{"compound": "WFeB2", "space_group": "Amm2", "method": "r²SCAN", "elastic stiffness C11 [GPa]": 508, "elastic stiffness C12 [GPa]": 111, "elastic stiffness C13 [GPa]": 212, "elastic stiffness C22 [GPa]": 425, "elastic stiffness C23 [GPa]": 248, "elastic stiffness C33 [GPa]": 524}
{"compound": "monoclinic SrSnVO5 (strontium tin vanadium oxide)", "space_group": "C2/c", "method": "r²SCAN+U", "remark": "elastically unstable", "elastic stiffness C11 [GPa]": 160, "elastic stiffness C12 [GPa]": 75.1, "elastic stiffness C13 [GPa]": 53.7, "elastic stiffness C22 [GPa]": 273, "elastic stiffness C23 [GPa]": 84.5, "elastic stiffness C33 [GPa]": 195}